Task: estimate the B3LYP-D4/C-PCM result for the first transition state in the aqueous cleavage of the Ge-O bond of Ge(GeH3)2(OH)-OGeH3 (a cluster model of germanium's native oxide) by F⁻ (3 further explicit waters, etchant at 1 mol/L, associative path; at this point: Ge-F forms).
Answer: interatomic distance r(Ge-O) for the bond to the departing group 1.843 Å, imag. freq. (abs. value) 52 cm-1, bond-forming Ge–F distance 2.579 Å and entering group–reaction centre–leaving group angle 167 degrees

Q: What does transition-state theory on PBEsol give for a single Pd atom adsorbed at a close-packed step of Rh(100) (remark: the same calculation in r2SCAN+rVV10 missed its lab check on barriers; the prefactor is assumed, and may be tenfold off)?
A: The exchange-mediated step-descent rate per path, 25 °C is 6.8e-13 s⁻¹, the exchange-mediated step-descent rate per path, 100 °C is 6.1e-08 s⁻¹, the exchange-mediated step-descent rate per path, 250 °C is 0.027 s⁻¹ and the exchange-mediated step-descent rate per path, 400 °C is 36 s⁻¹.